When a Ga atom (bonded to 5 O; 3.83 Å from the defect) at an O vacancy (charge +2; the missing O was bonded to 1 Ga and 2 Zn; nearest metals Zn at 1.9 Å, Zn at 2.0 Å, Ga at 2.2 Å, Zn at 3.3 Å and Ga at 3.5 Å) in amorphous InGaZnO4 of low density (5.24 g/cm³) is calculated with HSE06 on r2SCAN geometries (remark: such values missed their lab check; a learned potential made the glass), the ⁷¹Ga NMR quadrupolar coupling parameter C_Q is 17.0 MHz.
We ran transition-state theory on rev-vdW-DF2//r2SCAN+rVV10 on the reaction EtOH → C2H5O* + H* (by C-H scission, with the H going to the surface's N; EtOH = ethanol) on bare TiN(100) slab (A = 1.16 nm², P = 10 Pa) (remark: this method missed its lab check on sticking probabilities; with estimated vibrations) and found that its lg(k/s⁻¹) for the reaction starting from the adsorbed state, 250 °C is 1.9.
We ran HSE06-D3(BJ)//r2SCAN+rVV10 on H2 adsorbed on a full inhibitor layer of 3-hexyne (bound by hexyne + H* → C6H11*; 2.7 per nm²) on a-TiO2 (4.1 OH/nm²) (1.46 nm² periodic slab model) (remark: r2SCAN+rVV10 missed its lab check on layers' densities and losses; one patch of a glass that a learned potential made) and found that its molecular adsorption energy, E(surface + molecule) − E(surface) − E(molecule) is -0.09 eV.
We ran DFT (r2SCAN) on Ni on Si's site in diamond cubic Si in Fd-3m (in its lowest form at each charge) (remark: the spin is unsure) and found that its lowest eigenvalue of the elastic dipole tensor in charge state -2, with the Fermi level at the VBM (positive for lattice expansion) is -7.1 eV, its middle eigenvalue of the elastic dipole tensor, charge state -2, E_F at the valence band maximum (positive for lattice expansion) is -6.4 eV and its maximum principal elastic dipole, charge -2, E_F − E_VBM = 0 (positive for expansion) is 0.9 eV.
When a surface Ta atom (bonded to 5 N, and to C of the adsorbate; 0.6 Å below the adsorbate-free surface's top heavy atom; one of 2 alike) beside intact adsorbed acetylacetone (enol) on TaN(100) (cubic, clean, distorted) (adsorbate coverage of 0.65 per nm²) is calculated with r2SCAN ΔSCF on r2SCAN+rVV10 geometries (remark: its lab check passed, but had no case like this; the thin slab distorts; the surface is metastable, as it has a lower form; the slab is probably too thin, so it may be 0.4 eV off; its calibration, in a metal, may not carry over; at best metastable, as a reacted form is lower), the Ta 4f7/2 core-level binding energy relative to E_F (calibrated against one experimental peak) is 23.82 eV.
We ran DFT (r2SCAN) on antimony replacing germanium at the Shockley partial of 90° character in cubic germanium in No. 227 (Burgers vector 1/6⟨112⟩, line along ⟨110⟩, glide plane (111), core structure: glide set, with the double-period reconstruction, one defect per 16.1 Å of line) (remark: this method missed its lab check in Si) and found that its segregation energy to the dislocation with E_F at VBM + 0.02 eV, sign chosen so that positive means attraction is 0.23 eV and its segregation energy to the dislocation with E_F at VBM + 0.24 eV, sign chosen so that positive means attraction is 0.23 eV.
We ran DFT (r2SCAN) on an In atom (bonded to 5 O; 3.37 Å from the defect) at an O vacancy (charge +2; the missing O was bonded to 2 In and 2 Zn; nearest metals In at 2.0 Å, Zn at 2.3 Å, Zn at 2.3 Å, In at 3.0 Å and Zn at 3.4 Å) in amorphous In-Ga-Zn oxide (In:Ga:Zn = 3:1:1) (remark: such values missed their lab check, which had only other elements; a learned potential made the glass; includes a lasting rearrangement of the glass; the sign means little, as η is near 1) and found that its ¹¹⁵In quadrupolar coupling constant C_Q is -136 MHz and its EFG tensor asymmetry is 0.99.
We ran transition-state theory on optB88-vdW//r2SCAN+rVV10 on GeH4 adsorbed on amorphous Si2N2O functionalized with NH2 at 1.7/nm², OH at 3.4/nm² and NH at 3.4/nm² (A = 1.18 nm², P = 10 Pa) (remark: not checked against measurements; one patch of a glass that a learned potential made; the slab has a lower form) and found that its log10 of the equilibrium fractional coverage by the intact molecule at 250 °C, ignoring reactions is -7.7.
We ran transition-state theory on optB88-vdW//r2SCAN+rVV10 on the reaction O-H* + Ru(EtCp)2 → O-Ru(EtCp)* + EtCpH (Ru(EtCp)2 = bis(ethylcyclopentadienyl)ruthenium) at a full inhibitor layer of bis(dimethylamino)dimethylsilane (bound by SiMe2(NMe2)2 + H* → SiC4H12N* + C2H7N; 1.8 per nm²) on a-Al2O3 (7.2 OH/nm²) (A = 1.11 nm², P = 10 Pa) (remark: not checked against measurements; one patch of a glass that a learned potential made; the slab has a lower form; with estimated vibrations) and found that its common logarithm of the net per-site reaction rate in s⁻¹ at 150 °C, competition from other reactions ignored is -30.3, its common logarithm of the net per-site reaction rate in s⁻¹ at 250 °C, competition from other reactions ignored is -25.0 and its common logarithm of the net per-site reaction rate in s⁻¹ at 350 °C, competition from other reactions ignored is -21.4.
We ran ωB97M-V//r2SCAN+rVV10 on the reaction BuCCH → C6H9* + H* (by C-H scission, opening one of the surface's Si-O bonds; BuCCH = 1-hexyne) on amorphous SiO2 with 4.1 OH per nm² (1.45 nm² cell) (remark: not checked against measurements; one patch of a glass that a learned potential made; the slab has a lower form) and found that its reaction energy before product desorption, relative to the separated reactants, with the surface annealed is -0.33 eV.
When a Ga atom (neighbours O at 1.83, 1.85, 1.86 and 1.89 Å; nearest metal In at 3.21 Å) in a-InGaZnO (In:Ga:Zn = 10:1:1) (sample 3, generated by quenching, no defect introduced) is calculated with r2SCAN ΔSCF (remark: not checked against measurements; a learned potential made the glass), the Ga 2p core-level binding energy shift relative to the Ga average in the defect-free film is 0.08 eV.
When CH2CHCHCHCHCHCC* dissociation to CHCHCHCHCHCHCC* + H* at the (111) surface of copper is calculated with rev-vdW-DF2 (remark: this method missed its lab check), the activation energy from the adsorbed reactant is 1.38 eV.
When aqueous [MoO3(H2SiO4)]²⁻ (tetrahedral, singlet, ligand bound by 1 O, protonated at O ×2; ligand, in any protonation state: silicate) is calculated with B3LYP-D4/C-PCM with no outer waters, the Mo–ligand bond length (O donor) is 1.882 Å and the length of the terminal Mo–oxo bond is 1.741 Å.
When bis(ethylcyclopentadienyl)ruthenium adsorbed on a full inhibitor layer of butylphosphonic acid (bound by BuPO3H2 → PC4H10O3* + ½ H2; 5.9 per nm²) on clean (110) surface of molybdenum (1.54 nm² periodic slab model) is calculated with r2SCAN+rVV10 (remark: not checked against measurements), the molecular adsorption energy, E(surface + molecule) − E(surface) − E(molecule) is -0.55 eV.
When a surface N atom (bonded to 2 H, and to O of the adsorbate; 1.1 Å above the adsorbate-free surface's top heavy atom) beside reacted O3 (split into O2 (on Si) and H2NO (with NH2 from the slab, with no bond to the surface)) on β-Si3N4(0001) (6.0 NH2/nm², 6.0 NH/nm²) (adsorbate coverage of 0.67 per nm²) is calculated with r2SCAN+rVV10 (remark: other products may be lower), the length of the N–H bond is 1.02 Å and the N–O(ads) bond length is 1.26 Å.
When solid Zn2(C6H19N4Si)2(Et)2 (C6H19N4Si has SMILES CN(C)[Si]([NH-])(N(C)C)N(C)C) (molecular solid crystallizing in P21/c, primitive cell containing 2 formula units) is calculated with rev-vdW-DF2, the ρ_calc is 1.379 g/cm3 and the lattice parameter (unique axis) is 18.064 Å.
We ran optB86b-vdW on a bilayer of α-In2Se3-type In2S3 (fourfold side down) on α-In2Se3-type In2S3 (fourfold side up) sliding from AcBbA BaAcB to AcBbA CbBaC stacking (sites lettered from the bottom, anions in capitals) (remark: not checked against measurements; a layer's own planes slip at some shifts, so it may keep its form only by symmetry; sensitive to the choice of valence shells; a change to the β form may be easier than sliding) and found that its sliding barrier (out of AcBbA CbBaC stacking) is 21.36 meV per unit cell, its sliding barrier per area (out of AcBbA CbBaC stacking) is 1.637 meV/Å² and its sliding barrier (out of AcBbA BaAcB stacking) is 18.93 meV per unit cell.
We ran B2GP-PLYP-D3(BJ)//ωB97X-D3(BJ) on gaseous HfMeF (name: fluoro(methyl)hafnium) (remark: not checked against measurements; the spin-orbit correction may lower a closed shell slightly too much) and found that its first vertical ionization energy is 7.11 eV, its AIE is 6.90 eV, its vertical electron affinity (VEA) is 0.46 eV and its adiabatic electron affinity (AEA) is 0.54 eV.
We ran vdW-DF2 on Cl(ads) on bare Ir(111), atomic adsorption (0.98 adsorbates per nm²) and found that its shortest Cl(adsorbate)-Ir(surface) bond length is 2.62 Å.
We ran optB86b-vdW on an anti-aligned van der Waals bilayer of SnS2 with an AbC bottom layer and a CbA top layer (compressed along the stacking direction at 4 GPa, stacking written bottom first, anions in caps) (remark: not checked against measurements; sensitive to the choice of valence shells) and found that its energy (enthalpy) measured from the AbC AcB registry is 296.18 meV per unit cell and its van der Waals gap (distance between facing atomic planes) is 3.254 Å.
We ran PBEsol ΔSCF on r2SCAN geometries on an O atom (bonded to 1 H at 1.02 Å, 1 Ti at 2.02 Å and 1 Zr at 2.06 Å; bonded to the added H; 2.0 Å into the monoclinic ZrO2(010) from the electrode's outer plane) at H on O's site (2.0 Å into the monoclinic ZrO2(010) from the electrode's outer plane) in a stack of MIM structure with a monoclinic ZrO2(010) dielectric, TiN(001) electrodes and 5.5 × 10¹⁴ cm⁻² of excess O (remark: atoms' shifts narrowly missed their lab check; one small model of the interface; includes a wider rearrangement of the stack; atoms move off their sites; the oxide's binding energies are probably too high) and found that its O 1s core-level binding energy referenced to E_F and calibrated against one experimental peak is 530.96 eV.
When Cl/Pt(110) with 2.3 Cl atoms nm⁻² adsorbed on the originally clean surface (in-plane supercell area: 0.87 nm2) is calculated with r2SCAN+rVV10 (remark: from a provisional projection; its electronic state is in doubt; r2SCAN+rVV10's magnetism here may be an artefact), the average Cl–Pt ICOHP of added Cl bonded to 2 Pt is -2.36 eV and the average Cl–Pt ICOBI of added Cl atoms coordinated to 2 Pt is 0.35.
When an ordered monolayer of the phosphonic acid C11H25O4P (R-PO(OH)2 → RPO3H* + ½ H2, R = 11-hydroxyundecyl) on pristine (0001) facet of Co (packing density 4.76 molecules/nm², 1 per supercell) is calculated with r2SCAN+rVV10 on rev-vdW-DF2 geometries (remark: not checked against measurements), the grafting energy per molecule from the vapour onto the ungrafted surface (favourable when negative) is -2.79 eV and the work function of the unfunctionalized surface is 5.12 eV.
When a perovskite cell of 4 SrTiO3 units with 1 of its titanium atoms replaced by hafnium (P4 film in (001) orientation, strained -3% along both in-plane directions) is calculated with DD-PBE0 on r2SCAN+rVV10 geometries (remark: not checked against measurements; for one orientation of the dopants), the calculated band gap is 3.86 eV.
When a shorted capacitor of wurtzite Al0.67Sc0.33N (0001) between Ru-ended RuAl(001) electrodes (8 cation planes thick, ordered alloy with zigzag chains of the rarer cation, CsCl-type RuAl strained to fit the film, abrupt single-domain model, at the interface that the polarization points away from) is calculated with r2SCAN+rVV10 (remark: not checked against measurements; the electrode is strained by up to 5.5%), the N(film)–Ru(electrode) contacts per unit interface area is 14.5 per nm², the d_min(N_film–Ru_electrode) is 2.01 Å, the average N(film)–Ru(electrode) contact distance is 2.16 Å, the Al(film)–Ru(electrode) contacts per unit interface area is 15.7 per nm², the d_min(Al_film–Ru_electrode) is 2.59 Å and the average Al(film)–Ru(electrode) contact distance is 2.97 Å.
When C at the (21-31) twin boundary in hcp Ru (most stable interstitial site, one solute atom per 0.93 nm²) is calculated with DFT (r2SCAN) (remark: this method missed its lab check), the segregation energy from interstitial solution in bulk ruthenium (negative when the solute is bound) is -1.44 eV.
We ran LAK + Landauer transport on the C54 TiSi2(001) / one sheet of graphene / C54 TiSi2(001) junction (listed from the bottom up, matched at 1:4:1 surface cells, strained by up to 1.8%, each crystal's close-packed rows turned from the last one's by 29° then 29°, with a the shortest axis and c the longest, taking the sheet's zigzag rows) (remark: the same calculation in r2SCAN missed its lab check on sharp joins of pure metals; an idealized interface) and found that its RA product is 8.47 fΩ m², its mean electron reflectance is 81.5 % and its area-normalised Landauer conductance, G/A is 0.09632 ×10¹⁵ S/m².
When tetragonal (P42/nmc) Hf0.5Zr0.5O2 with Gd on 12.5% of the cation sites and compensating vacancies on 3.12% of the O sites (clamped to the polar phase's (111) plane at +2% biaxial strain, in its own lowest orientation, one quasi-random Hf14Zr14Gd4O62 cell) is calculated with HSE06 on r2SCAN+rVV10 geometries (remark: not checked against measurements; the tetragonal cell is distorted, and is tetragonal only on average; 4f levels left out), the calculated band gap (counting any defect levels) is 5.61 eV.
When Al_i migration in tetragonal Ta4N5 in No. 87 is calculated with RPBE on r2SCAN geometries (remark: not checked against measurements), the activation energy for migration in the [001] direction is 4.51 eV, the upper limit on the migration energy for diffusion in all three dimensions is 4.83 eV and the transition-state solution energy of Al, highest saddle, vs. elemental bulk Al is 5.31 eV.
We ran LAK on r2SCAN geometries on an O atom (bonded to 3 In and 1 Zn; 2.98 Å from the defect) at an O vacancy holding two H (charge 0; as two H on metals; the missing O was bonded to 2 In and 1 Zn; nearest metals In at 2.1 Å, In at 2.1 Å, Zn at 2.2 Å, In at 3.2 Å and Zn at 3.2 Å) in amorphous In-Ga-Zn oxide (In:Ga:Zn = 5:1:3) (remark: such values missed their lab check; a learned potential made the glass; the sign means little, as η is near 1) and found that its C_Q(¹⁷O) is 1.99 MHz.
We ran harmonic transition-state theory on optB88-vdW//rev-vdW-DF2 on the elementary step C2H6_ad → 2 CH3_ad on Si-terminated NiSi2(111) (remark: the same calculation in rev-vdW-DF2 missed its lab check on barriers) and found that its log10 of the forward rate coefficient in s⁻¹ at 200 °C is -9.8, its log10 of the forward rate coefficient in s⁻¹ at 300 °C is -5.9, its log10 of the forward rate coefficient in s⁻¹ at 400 °C is -3.1, its common logarithm of the rate constant of the back reaction in s⁻¹ per site, at 300 °C and unit coverages is -13.7 and its log10 of the reaction probability per gas-surface collision at 300 °C is -17.7.
When an isolated system of one neutral boron atom and one neutral silver atom (pair energy minus the sum of the isolated-atom energies, lowest state found) is calculated with scalar-relativistic CCSD(T) (remark: not checked against measurements), the potential energy of interaction with the atoms 0.125 Å apart is 10714.7 eV, the potential energy of interaction with the atoms 0.15 Å apart is 7780.4 eV, the potential energy of interaction with the atoms 0.2 Å apart is 4607.7 eV, the potential energy of interaction with the atoms 0.25 Å apart is 2926.0 eV, the potential energy of interaction with the atoms 0.3 Å apart is 1922.3 eV and the potential energy of interaction with the atoms 0.35 Å apart is 1307.9 eV.